| Crystal | Space group | Method | Result |
|---|---|---|---|
| CdOHBr(10-10) slab | P6<sub>3</sub>mc | r²SCAN+rVV10 | ionization potential 6.84 eV |
| ZrCl<sub>2</sub> | P6<sub>3</sub>/mmc | full matrix elements in PBEsol, on HSE06's bands | full-matrix-element electron mobility 83 cm²/(V s); hole mobility μ<sub>h</sub> (full matrix elements) 490 cm²/(V s) |
| Au<sub>2</sub>PbF<sub>8</sub> | P-1 | r²SCAN+rVV10 | lattice contribution to the thermal conductivity along a at room temperature (Boltzmann transport, r2SCAN functional) 2.08 W/m-K; r2SCAN lattice thermal conductivity κ<sub>L</sub> in the b direction at room temperature from the phonon Boltzmann equation 1.34 W/m-K; lattice thermal conductivity along the c axis at room temperature (BTE, r2SCAN) 2.02 W/m-K; Λ<sub>50</sub> at room temperature (phonon BTE, r2SCAN) 14.2 nm; Tr(κ<sub>L</sub>)/3 of the isotopically pure material at room temperature (BTE, r2SCAN functional) 2.15 W/m-K; relative weight of four-phonon processes in the scattering of heat-conducting phonons at room temperature (r2SCAN Boltzmann transport) 13.3 % |
| G-phase Co<sub>16</sub>Zr<sub>6</sub>Ge<sub>7</sub> | - | DFT-r2SCAN | mass per unit volume 8.56 g/cc; E<sub>hull</sub> (compound itself excluded from the hull) 37 meV/atom; cohesive energy per atom 5.12 eV/atom; DOS at E<sub>F</sub> 0.40 per eV per atom |